Computed values

Al₅P₃Se₃ (Pmm2) was studied in diffusion Monte Carlo on cohesion (with LDA's fixed nodes), where its DMC atomization energy per atom equals 4.11 eV/atom.

Na₆Be₈O₁₁ (P1̄) was studied in diffusion Monte Carlo on cohesion (with LDA's fixed nodes), where its DMC atomization energy per atom equals 5.05 eV/atom.

LiScSiO₄ (Pnma) was studied in diffusion Monte Carlo on cohesion (with LDA's fixed nodes), where its DMC atomization energy per atom equals 6.33 eV/atom.

NaCl-type BaS was studied in diffusion Monte Carlo on cohesion (with LDA's fixed nodes), where its DMC atomization energy per atom equals 4.80 eV/atom. Measurements on BaS (Fm-3m) find a cohesive energy of 4.7 eV per atom (from formation heats).

SrIBr₂ (C2/m) was studied in diffusion Monte Carlo on cohesion (with LDA's fixed nodes), where its DMC atomization energy per atom equals 3.29 eV/atom.

Within diffusion Monte Carlo on cohesion (with LDA's fixed nodes), NaSi2O4(OH) (C2/m) is found to have a DMC atomization energy per atom of 5.51 eV/atom.

Within diffusion Monte Carlo on cohesion (with LDA's fixed nodes), B3 AlSb is found to have a DMC atomization energy per atom of 3.34 eV/atom. Experimentally, it has a cohesive energy of 160 kcal/mol, or 3.47 eV per atom (ZnS type, atomization enthalpy at 298 K, thermochemical cycle).

orthorhombic perovskite CsCaI₃ was studied in diffusion Monte Carlo on cohesion (with LDA's fixed nodes), where its DMC atomization energy per atom equals 3.24 eV/atom.

Ca4ZrN4 (P-1) was studied in diffusion Monte Carlo on cohesion (with LDA's fixed nodes), where its DMC atomization energy per atom equals 4.98 eV/atom.

Within diffusion Monte Carlo on cohesion (with LDA's fixed nodes), SiSe (Cmc21) is found to have a DMC atomization energy per atom of 4.00 eV/atom.

alpha-quartz SiO₂ (P3₁21) was studied in diffusion Monte Carlo on cohesion (with LDA's fixed nodes), where its DMC atomization energy per atom equals 6.53 eV/atom. Experimentally, it has a cohesive energy of 434 kcal/mol (quartz).

Within diffusion Monte Carlo on cohesion (with LDA's fixed nodes), antifluorite K₂Te is found to have a DMC atomization energy per atom of 2.68 eV/atom. Measurements on it find a cohesive energy of 2.52 eV per atom (heats of formation).

Within diffusion Monte Carlo on cohesion (with LDA's fixed nodes), SbAsSe₃ (P2₁/c) is found to have a DMC atomization energy per atom of 2.83 eV/atom.

SbAsTeSe₂ (R3m) was studied in diffusion Monte Carlo on cohesion (with LDA's fixed nodes), where its DMC atomization energy per atom equals 2.659 eV/atom.

Within diffusion Monte Carlo on cohesion (with LDA's fixed nodes), NaB3S5 (P1) is found to have a DMC atomization energy per atom of 4.46 eV/atom.

Within diffusion Monte Carlo on cohesion (with LDA's fixed nodes), Sr₃As₄ (Fdd2) is found to have a DMC atomization energy per atom of 3.46 eV/atom.

Within diffusion Monte Carlo on cohesion (with LDA's fixed nodes), Y₃AlO₆ (Cmc2₁) is found to have a DMC atomization energy per atom of 7.18 eV/atom.

Within diffusion Monte Carlo on cohesion (with LDA's fixed nodes), CaAg₂Te₂ (P3̄m1) is found to have a DMC atomization energy per atom of 3.23 eV/atom.

Sr₂BN₂F (Pnma) was studied in diffusion Monte Carlo on cohesion (with LDA's fixed nodes), where its DMC atomization energy per atom equals 5.31 eV/atom.

Within diffusion Monte Carlo on cohesion (with LDA's fixed nodes), BaSrSiO4 (P21/m) is found to have a DMC atomization energy per atom of 6.00 eV/atom.

Within diffusion Monte Carlo on cohesion (with LDA's fixed nodes), B₁₀F₁₂ (I4₁/a) is found to have a DMC atomization energy per atom of 5.23 eV/atom.

Within diffusion Monte Carlo on cohesion (with LDA's fixed nodes), Na₃BS₃ (C2/c) is found to have a DMC atomization energy per atom of 3.73 eV/atom.

C₄H₁₂NBr (P4/nmm) was studied in diffusion Monte Carlo on cohesion (with LDA's fixed nodes), where its DMC atomization energy per atom equals 3.90 eV/atom.

Within diffusion Monte Carlo on cohesion (with LDA's fixed nodes), Sr4As2O (I4/mmm) is found to have a DMC atomization energy per atom of 4.01 eV/atom.